Ta4Se5S3 (space group Cm, #8) | SevenNet-0 (machine-learned potential) (remark: doubtful: it includes the strain energy of another functional's geometry) | mixing energy relative to TaSe2 and TaS2 in the R-3m structure 2.954 meV atom⁻¹